Task: estimate the HSE06+D3(BJ) result for the H interstitial near the amorphous Al2O3/monolayer MoS2 interface (2.4 Å into the amorphous Al2O3 from interface 1, bonded to 1 O at charge +1, bonded to 1 H at charge -1) (remark: one site in one model; the defect moves or rebonds away from this site).
Answer: total spin magnetisation in charge state -1 0.00 μB, length of the shortest bond formed by the H atom, with H, in the -1 charge state 0.747 Å and atomic charge of H in the intrinsic atomic orbital basis, charge state -1 -0.01 e

Q: What does HSE06 give for interstitial O near the SiO2/GaN(1-100) interface (0.5 Å into the amorphous SiO2 from interface 1, bonded to 2 Si at charge 0, bonded to 2 Si at charge -2) (remark: one site in one model; the defect moves or rebonds away from this site)?
A: The total spin magnetisation in charge state 0 is 0.00 μB, the minimum bond length at the O atom (O–Si bond), charge state 0 is 1.619 Å and the atomic charge of O in the intrinsic atomic orbital basis, charge state 0 is -0.90 e.

Task: estimate the HSE06 result for N replacing Si near the interface of SiO2 on Si(001) (8.9 Å into the Si from interface 1, at a site bonded to 4 Si) (remark: one site in one model).
Answer: total spin magnetisation in charge state +1 0.00 μB, minimum bond length at the N atom (N–Si bond), charge state +1 1.995 Å and atomic charge of N in the intrinsic atomic orbital basis, charge state +1 -0.79 e

Q: What does HSE06 give for a C vacancy near the interface of SiO2 on 4H-SiC(1-100) (0.2 Å into the 4H-SiC from interface 1, at a site bonded to 1 O + 3 Si) (remark: one site in one model; the defect moves or rebonds away from this site; its rebonding leaves an atom further out short of a bond)?
A: The total spin magnetisation in charge state +1 is 1 μB, the shortest interatomic distance across the vacant site, O-Si, for charge state q = +1 is 1.82 Å and the highest Hirshfeld atomic spin density, on C, q = +1 is 0.58 μB.

Task: estimate the HSE06 result for the oxygen vacancy with an added chlorine atom near the interface of monoclinic HfO2(001) deposited on amorphous SiO2 (0.2 Å into the monoclinic HfO2 from interface 1) (remark: one site in one model; the defect moves or rebonds away from this site; its depth differs with its charge).
Answer: total spin magnetisation in charge state -1 0.00 μB, minimum bond length at the Cl atom (Cl–Si bond), charge state -1 2.094 Å and atomic charge of Cl in the intrinsic atomic orbital basis, charge state -1 -0.20 e

Task: estimate the RPBE-D3(0) on r2SCAN+rVV10 geometries result for a single P atom on free-standing single-layer 1H-WS2 with a monovacancy in the upper S plane (at the transition state for passing through) (remark: bonds of the sheet break open; new bonds form within the sheet; a lower path may be missing).
Answer: net spin magnetisation 1 μB

Task: estimate the HSE06 result for an In dangling bond (backed by two P and one O) with Si in place of the In near the interface of Al2O3 on In-terminated InP(001) (0.4 Å into the InP from interface 1, the upper cation-terminated (001) face of InP against Al2O3) (remark: one site in one model).
Answer: total spin magnetisation in charge state -1 1 μB, minimum bond length at the Si atom (Si–P bond), charge state -1 2.351 Å, atomic charge of Si in the intrinsic atomic orbital basis, charge state -1 0.09 e and highest Hirshfeld atomic spin density, on Si, q = -1 0.52 μB

Q: What does HSE06 give for a Si vacancy with added H near the interface of Si4O5N2 on Si(001) (3.4 Å into the Si from interface 1) (remark: one site in one model)?
A: The total spin magnetisation in charge state 0 is 1 μB, the minimum bond length at the H atom (H–Si bond), charge state 0 is 1.490 Å, the atomic charge of H in the intrinsic atomic orbital basis, charge state 0 is -0.10 e and the highest Hirshfeld atomic spin density, on Si, q = 0 is 0.50 μB.

Task: estimate the r2SCAN result for amorphous SiOₓ (x = 1.5) containing one interstitial Co atom (charge +1, mean over cells) (remark: the glass is a bond-switching model).
Answer: net spin moment at the initial site of the migration path 1 μB, dNN(Co) in the initial state of migration 2.09 Å and lattice strain energy of the amorphous network before the migration jump 2.27 eV

Task: estimate the HSE06 result for a Ge vacancy near the interface of GeO2 on Ge(001) (2.1 Å into the Ge from interface 1, at a site bonded to 4 Ge) (remark: one site in one model; the defect moves or rebonds away from this site).
Answer: total spin magnetisation in charge state -1 1 μB, d_min(Ge–Ge) across the vacancy, q = -1 2.50 Å and highest Hirshfeld atomic spin density, on Ge, q = -1 0.43 μB

Task: estimate the HSE06 result for interstitial oxygen near the interface between amorphous HfO2 and the underlying amorphous InGaZn4O7 (0.1 Å into the amorphous InGaZn4O7 from interface 2, bonded to 2 O at charge +2, bonded to 1 Ga + 1 Hf + 1 Zn at charge -2) (remark: one site in one model).
Answer: total spin magnetisation in charge state +2 0.00 μB, length of the shortest bond formed by the O atom, with O, in the +2 charge state 1.414 Å and atomic charge of O in the intrinsic atomic orbital basis, charge state +2 0.00 e

Q: What does HSE06 give for a near-interface Si vacancy, SiO2 on relaxed (001) Si0.5Ge0.5 (3.3 Å into the Si0.5Ge0.5 from interface 2, at a site bonded to 2 Ge + 2 Si) (remark: one site in one model)?
A: The total spin magnetisation in charge state 0 is 0.00 μB and the shortest interatomic distance across the vacant site, Si-Ge, for charge state q = 0 is 2.54 Å.

Q: What does HSE06 give for N on O's site near the interface of amorphous HfO2 on amorphous InGa3Zn2O8 (1.5 Å into the amorphous InGa3Zn2O8 from interface 1, at a site bonded to 2 Ga + 1 Hf) (remark: one site in one model)?
A: The total spin magnetisation in charge state +3 is 2 μB, the minimum bond length at the N atom (N–O bond), charge state +3 is 1.220 Å, the atomic charge of N in the intrinsic atomic orbital basis, charge state +3 is -0.47 e and the highest Hirshfeld atomic spin density, on N, q = +3 is 0.85 μB.

Task: estimate the HSE06 result for interstitial O near the Si(001)/Al2O3 interface (5.2 Å into the amorphous Al2O3 from interface 2, the lower (001) face of Si against Al2O3, bonded to 2 Al + 1 O at charge 0, bonded to 3 Al at charge -2) (remark: one site in one model; its depth differs with its charge).
Answer: total spin magnetisation in charge state -2 0.00 μB, minimum bond length at the O atom (O–Al bond), charge state -2 1.777 Å and atomic charge of O in the intrinsic atomic orbital basis, charge state -2 -0.90 e

Q: What does HSE06 give for interstitial H near the interface of SiO2 on relaxed Si0.25Ge0.75(001) (8.6 Å into the Si0.25Ge0.75 from interface 1, bonded to 1 Ge + 1 Si at charge +1, bonded to 1 Si at charge -1) (remark: one site in one model)?
A: The total spin magnetisation in charge state -1 is 0.00 μB, the minimum bond length at the H atom (H–Si bond), charge state -1 is 1.602 Å and the atomic charge of H in the intrinsic atomic orbital basis, charge state -1 is -0.21 e.

Task: estimate the HSE06 result for interstitial B near the interface of SiO2 on Si3N4 (1.1 Å into the amorphous Si3N4 from interface 2, bonded to 1 N + 2 O at charge +3, bonded to 1 N + 1 O + 1 Si at charge -1) (remark: one site in one model; its rebonding leaves an atom further out short of a bond).
Answer: total spin magnetisation in charge state +3 0.00 μB, minimum bond length at the B atom (B–O bond), charge state +3 1.378 Å and atomic charge of B in the intrinsic atomic orbital basis, charge state +3 0.60 e